DFT results

compound & space group & system & observed & theory & remark & result \\
\hline
HgNi3SbO8 & R-3m & - & - & HSEsol & - & V/N 14 Å³/atom \\
BaYNiO4 & P4/nmm & - & - & r2SCAN+U & the magnetic order is undecided & maximum atomic magnetic moment μ_max 1.25 Bohr magnetons; magnetic polarization J 0.12 T; absolute DOS spin polarization at E_F 88 %; E(lowest non-FM order) − E(FM) 3 meV per magnetic atom \\
Mg1 N4 Ta2 & P4122, No. 91 & - & - & PET-MAD, harmonic, on a structure that the potential relaxed and DFT didn't & - & frequency of the softest zone-centre optic mode with a machine-learning interatomic potential (negative when imaginary) 81 cm⁻¹; ω_max(Γ) (MLIP, no LO-TO splitting) 928 cm⁻¹; lowest vibrational wavenumber among modes that double the unit cell (machine-learned force field, negative when imaginary) 65 cm⁻¹; frequency of the most unstable phonon mode with a machine-learned interatomic potential (negative, or 0 if all modes are stable) 0 cm⁻¹; highest phonon frequency from a machine-learned interatomic potential 935 cm⁻¹; average phonon frequency from a machine-learning interatomic potential 392 cm⁻¹ \\
Ti2MnNiSi2 & P21/m & j: 0.8, double counting: fixed, bands: pbesol, kelvin: 600 & - & PBEsol+DMFT at 600 K with J = 0.8 eV and a fixed double counting & - & proportion of states on the magnetic ions at the poorer edge of the DMFT band gap, defined as 0 if the gap is absent or set by a broad band 0.00 % \\
Sb2 Sn1 Zn1 & R3m, No. 160 & - & Sb2 Sn1 Zn1 (sphalerite, F-43m): density 5.67 g/cm³ & r2SCAN+rVV10 & - & density 5.73 g/cc; cohesive energy per atom 2.74 eV/atom; Fermi-level density of states 0.082 per eV per atom \\
Ge5 Te3 & R3m, No. 160 & - & - & r2SCAN+rVV10 & - & V/N 26 Å³/atom \\
tiemannite (HgSe) & - & (210) surface & - & r2SCAN+rVV10 & perhaps lowered by a distortion & surface formation energy 0.3 J m-2 \\
Cs3 Pb2 Rb1 Sn2 & C2, No. 5 & - & - & r2SCAN+rVV10 & - & enthalpy of formation -0.4 eV/atom \\
In2SnO5 & Cc & - & - & r2SCAN+rVV10 & - & calculated E_g (direct) 2.02 eV \\
Pd1 Ru3 & Pmmn, No. 59 & - & - & r2SCAN & - & density 12.30 g/cc; energy relative to competing phases 77 meV/atom; cohesive energy per atom 5.67 eV/atom; Fermi-level density of states 0.84 per eV per atom \\
2H delafossite AgAlO2 & - & - & - & r2SCAN & - & density 6.30 g/cc; energy relative to competing phases -59 meV/atom; cohesive energy per atom 5.21 eV/atom \\
Mn7 Nb2 Ta4 & R-3m, No. 166 & - & - & r2SCAN & - & bulk modulus K 133 GPa \\
La1 O5 Ti1 Y1 & P21/c, No. 14 & - & - & r2SCAN+rVV10 & - & density 6.14 g/cc; energy relative to competing phases 15 meV/atom; cohesive energy per atom 7.22 eV/atom \\
Ag2TaXeF11 & Cm & - & - & a study of an altermagnet's splitting in HSE06 (with r2SCAN+rVV10's k-mesh correction) & from a coarse k-mesh & mean altermagnetic spin-splitting energy calculated with the HSE06 hybrid functional 0.008 eV \\
F1 O4 Sn2 V1 & P21/c, No. 14 & - & - & r2SCAN+rVV10 & the magnetic order is undecided & maximum atomic magnetic moment μ_max 1.54 Bohr magnetons; magnetic polarization J 0.22 T; absolute DOS spin polarization at E_F 100 %; E(lowest non-FM order) − E(FM) 0.0 meV per magnetic atom \\
Ba1 Mn3 S4 & P3121, No. 152 & - & - & HSE06 & the magnetic order is undecided & net spin moment 0.2 μ_B/atom \\